Computed values

With r²SCAN-D4//PBE0-D3(BJ), we obtain for the gas-phase reaction [MgEt2]2 → 2 MgEt2 (remark: not checked against measurements) a dissociation enthalpy at 298 K of 124.4 kJ/mol.